First-principles data

## Mg2N4TaZr (Cmmm, No. 65)
HSEsol+SOC results
computed band gap: 0.00 eV

## CaLaPd2As2 (P-3m1)
HSE results
computed band gap: 0.00 eV

## Cr2Se8Zr (P-3m1, No. 164)
rVV10 results
density of states within about 0.4 eV of the Fermi level: 0.703 states/eV per atom

## CoGeSm (P4/nmm, No. 129)
N12 results
density of states within about 0.2 eV of the Fermi level: 2.591 states/eV per atom
spin polarisation near the Fermi level: 71.15 %
largest spin moment on one atom: 5.525 μB

## MgGeAs2 (I-42d)
DD-PBE0 results
computed smallest direct gap: 1.179 eV

## Cu2F6Mg (P-31m, No. 162)
r2SCAN+SOC results
net moment: 0.22 μB/atom

## Hg2S3TeZn2 (Pmmm, No. 47)
GGA-PBEsol results
computed band gap: 0.00 eV

## FePtSe4 (P21/c), on the lattice of FeNiSe4
HSE results
density of states within about 0.4 eV of the Fermi level: 0.468 states/eV per atom